DFT results

Co8Sn (space group I4/mmm), (100) surface, 11.3 Å film
functional: PBEsol+DMFT
largest paramagnetic-state d-shell local moment at long times: 1.218 Bohr magnetons
largest instantaneous d-electron local moment: 1.742 Bohr magnetons
mass enhancement m*/m: 2.722

WMoSe2Te2 (space group Cm), sheet, 2 layers
functional: optB88-vdW
hole effective mass (harmonic mean over directions): 0.556 m₀

Ti4ZnN2 (space group Cmcm, orthorhombic)
functional: r2SCAN+D3(BJ)
near-Fermi-level density of states (DOS, window half-width ≈ 0.4 eV): 0.425 states/eV per atom

Sc2Zn2O5 (space group R3m, rhombohedral), neutral O vacancy (VO) (site 5 of 5), 36-atom host supercell, chemical potentials taken from the elemental phases
functional: DFT-r2SCAN
defect formation enthalpy ΔHf: 5.5 eV

MgV2O4 (space group I41/amd), Mn substituting for Mg, 1 in 4
functional: PBEsol+DMFT
remark: not the ground state
largest paramagnetic-state d-shell local moment at long times: 4.806 Bohr magnetons
largest instantaneous d-electron local moment: 4.827 Bohr magnetons

pyrite-type ruthenium(IV) oxide
functional: PBEsol+DMFT
largest paramagnetic-state d-shell local moment at long times: 0.531 Bohr magnetons
largest instantaneous d-electron local moment: 1.676 Bohr magnetons

B2 cobalt monosilicide
functional: DFT-HSE06
near-Fermi-level density of states (DOS, window half-width ≈ 0.4 eV): 0.103 states/eV per atom
spin polarization P close to the Fermi level: 45.61 %
highest spin magnetic moment among all atomic sites: 1.078 Bohr magnetons

PdTl2 (space group I4/mcm, tetragonal)
functional: HSE12
near-Fermi-level density of states (DOS, window half-width ≈ 0.4 eV): 0.314 states/eV per atom

LiTiFePt (space group F-43m, cubic)
functional: DFT-r2SCAN
remark: doubtful
near-Fermi-level density of states (DOS, window half-width ≈ 0.4 eV): 0.886 states/eV per atom
spin polarization P close to the Fermi level: -57.83 %
highest spin magnetic moment among all atomic sites: 2.286 Bohr magnetons

Cs2LiCoC6N6 (space group Fm-3m, cubic), neutral N on the C site (NC), 32-atom host supercell, chemical potentials taken from the elemental phases
functional: DFT-PBEsol
defect formation enthalpy ΔHf: 0.2 eV

LaRhNiSi2 (space group P4/nmm), (100) surface, 6.1 Å film
functional: DFT-PBEsol
workfunction: 3.9 eV

W4Mo3CrC8 (space group Amm2, orthorhombic), neutral Mo vacancy (VMo) (site 2 of 3), 32-atom host supercell, chemical potentials taken from the elemental phases
functional: BLYP
remark: doubtful: it includes the strain energy of another functional's geometry
defect formation enthalpy ΔHf: 4.7 eV

ZrMo2Se4Te2, neutral Mo vacancy (VMo) (next to 5 Se and 1 Te) in a sheet, 27-atom host supercell, chemical potentials taken from the elemental phases
functional: DFT (LDA)
remark: doubtful: it includes the strain energy of another functional's geometry
defect formation enthalpy ΔHf: 4.1 eV

Ag3PTe4 (space group Pmn2_1, orthorhombic), (100) surface, thickness t = 4.3 Å
functional: HSE03
theoretical Eg: 1.0 eV

Ba2Fe2OSe2F2 (space group I4/mmm, tetragonal)
functional: DFT-r2SCAN
near-Fermi-level density of states (DOS, window half-width ≈ 0.4 eV): 0.243 states/eV per atom
spin polarization P close to the Fermi level: -92.07 %
highest spin magnetic moment among all atomic sites: 3.468 Bohr magnetons

Sc3TiN4 (space group Cmmm, orthorhombic), neutral Sc vacancy (VSc) (site 1 of 2), 32 atoms per supercell
functional: r2SCAN+rVV10
near-Fermi-level density of states (DOS, window half-width ≈ 0.4 eV): 0.107 states/eV per atom